Relaxed structures from a DFT study of the gas-phase protolysis TaBr5 + H2O2 → Ta(OOH)Br4 + HBr

They can include metastable forms and fragments. Learned potentials proposed many of the starting structures.

A free molecule (4 Br, 1 H, 2 O and 1 Ta atoms, singlet), relaxed in ωB97X-D3(BJ):
8
pbc="F F F"
Ta -0.352 -0.341 -0.053
Br -1.447 -2.153 -1.319
Br 0.411 -1.882 1.647
Br -2.565 0.523 0.465
Br 0.673 0.397 -2.179
O 0.094 1.352 0.841
O 1.413 0.799 0.677
H 1.772 1.305 -0.08

The reactants' complex (5 Br, 2 H, 2 O and 1 Ta atoms, singlet), relaxed in ωB97X-D3(BJ):
10
pbc="F F F"
Ta 0.866 -0.525 0.103
Br 1.563 1.626 1.155
Br -0.447 -2.141 -1.172
Br -0.793 -0.762 1.98
Br 2.527 -1.945 1.061
Br 2.061 0.137 -1.924
O -0.771 0.96 -0.668
H -0.661 1.825 -0.232
O -2.157 0.684 -0.562
H -2.187 0.142 0.259
